First-principles data

Task: estimate the PET-MAD-S 1.6 (machine-learned potential) result for the rubidium radium fluoride RbRaF6 [P-3].
Answer: Voigt–Reuss–Hill shear modulus 18.44 GPa, polycrystalline Young's modulus (Hill) 46.94 GPa, Γ-point frequency of the computational cell's topmost phonon branch 545.8 cm⁻¹, energy relative to the ordered Pm-3 structure -97.06 meV/atom, polycrystalline Poisson's ratio ν (Hill average) 0.273 and longitudinal acoustic velocity (polycrystalline average) 3.289 km s⁻¹